CdSnO3 (space group R32)
functional: DFT-PBEsol
density: 7.150 g/cm³
mean distance to the nearest neighbour: 2.115 Å
lattice constant a: 5.581 Å
lattice constant c: 14.42 Å
mean distance from Cd to its 6 nearest neighbours: 2.331 Å
observed: CdSnO3 (perovskite type, Pnma): density = 7.615 g/cm³ (X-ray cell volume)

ScSbTe3 (space group P2/m)
functional: PBE+D3(BJ)
density: 6.036 g/cm³
mean distance to the nearest neighbour: 2.913 Å
lattice constant a: 7.255 Å
lattice constant b: 4.140 Å
lattice constant c: 10.37 Å
β of the conventional cell: 103.9 °

AlIn5P3As3 (space group Cm)
functional: DFT (r2SCAN)
density: 4.873 g/cm³
mean distance to the nearest neighbour: 2.533 Å
lattice constant a: 21.81 Å
lattice constant b: 4.188 Å
lattice constant c: 7.269 Å
β of the conventional cell: 109.4 °

Li2CO3 (space group C2/m)
functional: DFT-PBE
density: 2.168 g/cm³
mean distance to the nearest neighbour: 1.556 Å
lattice constant a: 8.696 Å
lattice constant b: 4.894 Å
lattice constant c: 5.429 Å
β of the conventional cell: 101.6 °
observed: Li2CO3 (zabuyelite, C2/c): density = 2.1 g/cm³

YSc4Al2InN8 (space group Pm)
functional: DFT-PBEsol
density: 5.141 g/cm³
mean distance to the nearest neighbour: 2.159 Å
lattice constant a: 5.480 Å
lattice constant b: 3.148 Å
lattice constant c: 10.43 Å
β of the conventional cell: 99.31 °

LiCo3Fe3Si2Ge2 (space group R3m)
functional: DFT-PBE
density: 6.894 g/cm³
mean distance to the nearest neighbour: 2.383 Å
lattice constant a: 4.947 Å
lattice constant c: 18.84 Å
mean distance from Ge to its 6 nearest neighbours: 2.450 Å
mean distance from Si to its 6 nearest neighbours: 2.408 Å

BaPbS2O6 (space group P21/m)
functional: DFT-PBEsol
density: 5.452 g/cm³
mean distance to the nearest neighbour: 1.752 Å
lattice constant a: 6.930 Å
lattice constant b: 5.486 Å
lattice constant c: 8.088 Å
β of the conventional cell: 91.16 °

MgAl2Se4 spinel
functional: DFT-PBEsol
density: 4.236 g/cm³
mean distance to the nearest neighbour: 2.547 Å
lattice constant a: 10.73 Å
mean distance from Mg to its 4 nearest neighbours: 2.539 Å

La2Al3Ru (space group R-3m)
functional: DFT-PBE
density: 6.068 g/cm³
mean distance to the nearest neighbour: 2.960 Å
lattice constant a: 5.642 Å
lattice constant c: 13.69 Å
mean distance from Ru to its 6 nearest neighbours: 2.804 Å
mean distance from Al to its 6 nearest neighbours: 2.815 Å

Rb2Mg2Br3I3 (space group P-6m2)
functional: DFT-PBEsol
density: 3.908 g/cm³
mean distance to the nearest neighbour: 2.981 Å
lattice constant a: 7.842 Å
lattice constant c: 6.701 Å
mean distance from Rb to its 12 nearest neighbours: 3.998 Å

TaVNbTe6 (space group Cm)
functional: DFT-PBEsol
density: 8.096 g/cm³
mean distance to the nearest neighbour: 2.680 Å
lattice constant a: 14.52 Å
lattice constant b: 3.568 Å
lattice constant c: 9.252 Å
β of the conventional cell: 111.0 °

Pd2AsPBr2 (space group P2_1)
functional: DFT-PBE
density: 5.783 g/cm³
mean distance to the nearest neighbour: 2.366 Å
lattice constant a: 5.864 Å
lattice constant b: 6.871 Å
lattice constant c: 6.821 Å
β of the conventional cell: 90.50 °

NbPS (space group Immm)
functional: DFT-PBEsol
density: 5.477 g/cm³
mean distance to the nearest neighbour: 2.450 Å
mean distance from S to its 4 nearest neighbours: 2.569 Å
observed: density = 5.29 g/cm³ (powder)

In6Ga6S6Te5Se (space group P31m)
functional: PBE+D3(BJ)
density: 5.062 g/cm³
mean distance to the nearest neighbour: 2.585 Å
lattice constant a: 6.804 Å
lattice constant c: 16.50 Å
mean distance from Se to its 3 nearest neighbours: 2.615 Å
mean distance from Te to its 3 nearest neighbours: 2.790 Å

ordered Hg2Sn0.5Ge0.5Se4 (space group C2)
functional: DFT-PBE
density: 6.610 g/cm³
mean distance to the nearest neighbour: 2.562 Å
lattice constant a: 8.300 Å
lattice constant b: 11.85 Å
lattice constant c: 8.304 Å
β of the conventional cell: 90.06 °

Ca2HfSnO6 (space group P2_1/c)
functional: DFT (LDA)
density: 6.493 g/cm³
mean distance to the nearest neighbour: 2.100 Å
lattice constant a: 5.463 Å
lattice constant b: 5.653 Å
lattice constant c: 9.540 Å
β of the conventional cell: 124.7 °

La3LuO6 (space group R-3)
functional: DFT-PBE
density: 6.611 g/cm³
mean distance to the nearest neighbour: 2.284 Å
lattice constant a: 10.11 Å
lattice constant c: 11.71 Å
mean distance from Lu to its 6 nearest neighbours: 2.243 Å

WSnTe2Se2 (space group P-1)
functional: DFT (r2SCAN)
density: 6.745 g/cm³
mean distance to the nearest neighbour: 2.644 Å
lattice constant a: 7.139 Å
lattice constant b: 7.862 Å
lattice constant c: 8.026 Å
mean distance from Te to its 3 nearest neighbours: 2.865 Å

ordered Ba0.5Sr0.5Hf0.5Ti0.5O3 (space group Pmm2)
functional: DFT-PBE
density: 6.606 g/cm³
mean distance to the nearest neighbour: 2.123 Å
lattice constant a: 5.735 Å
lattice constant b: 5.740 Å
lattice constant c: 4.179 Å
mean distance from Ti to its 6 nearest neighbours: 2.019 Å

Hf3TiMo2N6 (space group P-62m)
functional: DFT (LDA)
density: 11.70 g/cm³
mean distance to the nearest neighbour: 2.152 Å
lattice constant a: 5.100 Å
lattice constant c: 5.413 Å
mean distance from Ti to its 6 nearest neighbours: 2.132 Å
mean distance from Mo to its 6 nearest neighbours: 2.134 Å

AgBiCrMoO8 (space group I-4)
functional: DFT-PBE
density: 6.074 g/cm³
mean distance to the nearest neighbour: 1.856 Å
lattice constant a: 5.232 Å
lattice constant c: 11.84 Å
mean distance from Cr to its 4 nearest neighbours: 1.670 Å
mean distance from Mo to its 4 nearest neighbours: 1.788 Å

ordered Al0.125In0.125Ga0.75As (space group I-42m)
functional: DFT (LDA)
density: 5.289 g/cm³
mean distance to the nearest neighbour: 2.445 Å
lattice constant a: 5.665 Å
lattice constant c: 22.68 Å
mean distance from In to its 4 nearest neighbours: 2.578 Å
mean distance from Al to its 4 nearest neighbours: 2.435 Å

ordered Al0.25In0.5Ga0.25Te0.5Se0.5 (space group C2)
functional: DFT-PBEsol
density: 5.705 g/cm³
mean distance to the nearest neighbour: 2.677 Å
lattice constant a: 10.39 Å
lattice constant b: 8.046 Å
lattice constant c: 6.609 Å
β of the conventional cell: 128.8 °

LiCaMg3B3N6 (space group R-3m)
functional: DFT (r2SCAN)
density: 2.641 g/cm³
mean distance to the nearest neighbour: 1.679 Å
lattice constant a: 8.910 Å
lattice constant c: 6.486 Å
mean distance from Ca to its 6 nearest neighbours: 2.732 Å
mean distance from Mg to its 6 nearest neighbours: 2.306 Å

Ge3Hf3N8 (space group C2)
functional: DFT (LDA)
density: 8.504 g/cm³
mean distance to the nearest neighbour: 1.877 Å
lattice constant a: 9.417 Å
lattice constant b: 7.496 Å
lattice constant c: 6.615 Å
β of the conventional cell: 133.6 °

Rb4MoSe4 (space group P-43m)
functional: DFT-PBE
density: 3.621 g/cm³
mean distance to the nearest neighbour: 2.909 Å
lattice constant a: 7.018 Å
mean distance from Se to its nearest neighbour: 2.454 Å

ZrWN2 (space group P-6)
functional: DFT-PBEsol
density: 10.79 g/cm³
mean distance to the nearest neighbour: 2.059 Å
lattice constant a: 5.250 Å
lattice constant c: 5.859 Å
mean distance from Zr to its 6 nearest neighbours: 2.222 Å

Al4SbAs3 (space group P-43m)
functional: DFT-PBE
density: 3.755 g/cm³
mean distance to the nearest neighbour: 2.523 Å
lattice constant a: 5.858 Å
mean distance from As to its 4 nearest neighbours: 2.508 Å
mean distance from Sb to its 4 nearest neighbours: 2.625 Å

Mg2TiGeO6 (space group R3)
functional: DFT-PBE
density: 4.268 g/cm³
mean distance to the nearest neighbour: 1.917 Å
lattice constant a: 5.064 Å
lattice constant c: 13.94 Å
mean distance from Ti to its 3 nearest neighbours: 1.895 Å
mean distance from Ge to its 3 nearest neighbours: 1.868 Å

LaWB4 (space group Cmmm)
functional: DFT (r2SCAN)
density: 8.729 g/cm³
mean distance to the nearest neighbour: 2.064 Å
lattice constant a: 7.619 Å
lattice constant b: 9.757 Å
lattice constant c: 3.746 Å
mean distance from La to its 18 nearest neighbours: 2.946 Å

SrCaAsH (space group Pmmm)
functional: DFT-PBEsol
density: 3.594 g/cm³
mean distance to the nearest neighbour: 2.602 Å
mean distance from Sr to its 2 nearest neighbours: 2.409 Å
mean distance from Ca to its 2 nearest neighbours: 2.476 Å

Pd6Te5Se (space group R32)
functional: DFT-PBEsol
density: 9.147 g/cm³
mean distance to the nearest neighbour: 2.730 Å
lattice constant a: 7.116 Å
lattice constant c: 16.83 Å
mean distance from Se to its 6 nearest neighbours: 2.718 Å
mean distance from Te to its 6 nearest neighbours: 2.764 Å